{"formula": "HfSnS4", "sg": "P2/m", "case": "point defect Sc_Hf, biaxially strained by +1.5% in (100) (hexagonal {0001}), doped at 1 in 4", "xc": "PBE+D3(BJ)", "lattice parameter a [angstrom]": 5.597, "lattice parameter b [angstrom]": 3.679, "c-axis length [angstrom]": 6.454, "⟨d⟩ from the doped site to its 6 NNs [angstrom]": 2.586, "change in cell volume per atom [%]": -2.304}
{"formula": "ordered Sn0.25Ge0.375Si0.375", "sg": "P3m1", "case": "point defect Al_Si (site 3 of 3), doped with 16.7% aluminum", "xc": "r2SCAN", "density of states N(E) averaged over approximately EF ± 0.4 eV [states/eV per atom]": 0.102}
{"formula": "Sn", "case": "(110)-oriented film, thickness ≈ 10 Å, Ge substituted for the outermost Sn", "xc": "PBE", "work function [eV]": 4.5}
{"formula": "BaHfTe3", "sg": "Pnma", "xc": "PBEsol", "B0 [GPa]": 47}